DFT results

| crystal | case | method | remark | ΔE_vac (adsorbate-covered minus adsorbate-free surface) [eV] |
|---|---|---|---|---|
| InGaZnO4 (amorphous, 6.9 surface OH per nm²) | reacted ClF3 (split into ClF2O (with O from the slab, on In) and F (on In)), coverage 0.86 per nm² | r2SCAN on r2SCAN+rVV10 geometries | one small patch, and a learned potential made the glass; the surface is metastable, as it has a lower form; other products may be lower | 0.85 |